Computed values

Compound & Theory & Remark & Shortest distance to an I atom at the most stable adsorption site [Å] & z$_{ad}$ − z$_{top}$(clean) at the lowest-energy site [Å] & QTAIM (Bader) charge at the minimum-energy site [e] & Absolute Hirshfeld spin moment of the adatom at its most stable site [μ_B] \\
\hline
single Pt adatom on Pt(111) with 1/4 ML of adsorbed I & GGA-PBEsol & the adatom is metastable, as it's lower once it enters or rearranges the surface; the added element's arrangement is assumed & 2.58 & -0.18 & -0.11 & 0.00 \\